DFT results

According to r²SCAN, monoclinic InRuLa (space group C2/m, No. 12) has a lanthanum electric field gradient (Vzz) of -5.01 ×10²¹ V/m², a ηQ(La) of 0.72, an unsigned quadrupole coupling constant (QCC) of La of 24.9 MHz, a highest pure quadrupole resonance frequency of lanthanum of 5.05 MHz, a ruthenium electric field gradient (Vzz) of 10.8 ×10²¹ V/m² and a ηQ(Ru) of 0.18.
At the r²SCAN level, cubic AgSc4P (space group F-43m, No. 216) shows a silver electric field gradient (Vzz) of 0.75 ×10²¹ V/m², a ηQ(Ag) of 0.00, a phosphorus electric field gradient (Vzz) of -4.10 ×10²¹ V/m² and a ηQ(P) of 0.00.
According to r²SCAN, orthorhombic SnNiAs (space group Pmn2_1, No. 31) has an arsenic electric field gradient (Vzz) of -9.72 ×10²¹ V/m², a ηQ(As) of 0.10, an unsigned quadrupole coupling constant (QCC) of As of 73.1 MHz and a highest pure quadrupole resonance frequency of arsenic of 36.6 MHz.
At the r²SCAN level, HfZn2Sn (space group P4/mmm) shows a hafnium electric field gradient (Vzz) of -8.63 ×10²¹ V/m², a ηQ(Hf) of 0.00, an unsigned quadrupole coupling constant (QCC) of Hf of 703 MHz, a highest pure quadrupole resonance frequency of hafnium of 151 MHz, a zinc electric field gradient (Vzz) of 5.06 ×10²¹ V/m² and a ηQ(Zn) of 0.65.